Simulation summary

| Compound | Space group | Case | Theory | Remark | Result |
|---|---|---|---|---|---|
| amorphous Al2O3 on amorphous InGa3Zn2O8 | - | added O atom (bonded to 1 O at 1.46 Å and 3 Al at 2.05 to 2.12 Å; 2.9 Å into the amorphous Al2O3 from the interface) at interstitial O (charge 0; 2.9 Å into the amorphous Al2O3 from the interface) in a stack | r²SCAN ΔSCF on HSE06 geometries | atoms' shifts narrowly missed their lab check; one small model of the interface; includes a wider rearrangement of the stack; a final state kept from drawing electrons into an empty level | O 1s binding energy shift relative to the average inside the defect-free amorphous Al$_{2}$O$_{3}$ 1.47 eV |
| amorphous oxide of In and Ga in the atomic ratio 2:1 | - | O atom (bonded to 3 In and 1 Ga; 2.68 Å from the defect) at interstitial H (charge -1; as H on metal; nearest metals In at 1.8 Å, In at 1.8 Å, Ga at 3.0 Å, Ga at 3.1 Å and In at 3.3 Å) | r2SCAN | not checked against measurements; a learned potential made the glass; usually not the lowest form at this charge; without the cell's charged background, about 0.2 eV higher per unit of positive charge; with the core hole its sign may differ | initial-state chemical shift of the O 1s binding energy from its mean in the defect-free film 0.37 eV; initial-state oxygen 1s core-electron binding energy minus that of the same atom without the defect -0.23 eV |
| 4H-SiC | - | Si-site vanadium next to C-site F, 4H polytype, charge +2, spin 1, on the hexagonal site of C and the quasi-cubic site of Si, about C1 symmetry, nucleus: F with 1 Si at 1.86 Å and 1 V at 2.06 Å, part of the defect, 2.06 Å from the atom with the most spin | HSE06 | - | local spin population from Voronoi analysis 0.048 electrons; PAW-sphere p spin population of the atom 0.004 electrons |
| Cl-covered In$_{0.5}$Ga$_{0.5}$As(110) at a coverage of 1.4 Cl atoms/nm², starting from the clean surface | - | reaction Cl(g) → Cl(surface), 1.46 nm² surface cell | RPBE//r²SCAN+rVV10 | r2SCAN+rVV10 missed its lab check on metals; a rebuilt layer, which a real surface needn't reach; the alloy is an ordered stand-in | average reaction energy from zero to this coverage -2.79 eV |
| single Au adatom at a close-packed step of Ni(100) | - | - | transition-state theory on r²SCAN+rVV10 with RPBE's prefactor | this method missed its lab check on barriers; the prefactor is assumed, and may be tenfold off | Γ$_{ex}$ per path for step descent at 25 °C 2.7e-06 s⁻¹; Γ$_{ex}$ per path for step descent at 100 °C 0.010 s⁻¹; Γ$_{ex}$ per path for step descent at 250 °C 120 s⁻¹; Γ$_{ex}$ per path for step descent at 400 °C 22000 s⁻¹ |
| RhSi | Pnma | Rh migration by the vacancy mechanism, self-diffusion, axes b < a < c, rich limits set by the pure elements or spontaneous vacancies, ignoring other compounds | PBEsol on r²SCAN geometries | the same calculation in r2SCAN missed its lab check; diffusion in real samples may be far faster | activation energy of diffusion with equilibrium vacancies, Rh-rich 5.72 eV; activation energy of diffusion with equilibrium vacancies, Si-rich 3.95 eV |
| GaN(0001) with 75 % F coverage relative to top-layer Ga | - | ligand transfer F* + SiCl2(CH3)2 → Cl* + SiFCl(CH3)2, which hands Cl to a top Ga atom (originally bonded to 3 N and 3 F), 1.40 nm² surface cell | HSE06-D3(BJ)//r²SCAN+rVV10 | not checked against measurements; other bonds change too; the polar slab has an unscreened field | pre-reaction adsorption energy, negative for a bound state -1.77 eV; net reaction energy including product desorption, relative to the separated reactants -0.79 eV; reaction energy to the adsorbed products, referenced to the separated reactants, excluding desorption -2.21 eV; E$_{des}$(product) 1.43 eV |
| amorphous Ga-Zn oxide (Ga:Zn = 1:1) | - | O atom (bonded to 2 Ga and 1 Zn at 1.84 to 1.97 Å), defect-free, quenched sample 7 | r²SCAN with semicore states | such values missed their lab check; a learned potential made the glass | NQCC C_Q for ¹⁷O 4.55 MHz |
| amorphous oxide of In and Zn in the atomic ratio 5:1 | - | In atom (bonded to 6 O; 3.92 Å from the defect) at an O vacancy with one H 3.7 Å away (charge -1; as H on metal; the missing O was bonded to 3 In; the metals nearest to the vacant site are In at 1.9 Å, In at 2.0 Å, In at 2.4 Å, In at 2.7 Å and Zn at 4.0 Å) | LAK on r²SCAN geometries | such values missed their lab check, which had only other elements; a learned potential made the glass; the structure isn't a minimum in HSE06; it may ionize in a larger cell; metals trap two of the electrons, and in HSE06 such forms are almost never as stable as charge +1 | nuclear quadrupole interaction constant C_Q(¹¹⁵In) 137 MHz |
| Sc at the grain boundary of a Σ7 (321)[-111] symmetric tilt bicrystal of bcc Mo | - | substitutional solute on the Mo site, 2.69 atoms nm⁻² | r2SCAN | the solute changed the boundary's structure | smallest distance between an scandium atom and any molybdenum atom 2.73 angstrom; q$_{Bader}$(Sc solute) 1.43 e; extra boundary-normal displacement of the grains compared with the clean boundary (positive = expansion) 0.05 angstrom |
| amorphous In-Ga-Zn-O (In:Ga:Zn = 1:4:1) | - | O atom (bonded to 3 In and 1 Ga at 2.03 to 2.23 Å), quenched structure 7, no defects | r²SCAN with semicore states | such values missed their lab check; a learned potential made the glass | NQCC C_Q for ¹⁷O 2.39 MHz |
| rutile SnO$_{2}$ | - | Nb$_{\mathrm{Sn}}$-In$_{\mathrm{Sn}}$, charge +1, spin 1/2, about Cs symmetry, nucleus: O with 2 Sn at 2.16 to 2.18 Å and 1 In at 2.28 Å, with the most spin | HSE06 | - | PAW-sphere p spin population of the atom 0.712 electrons |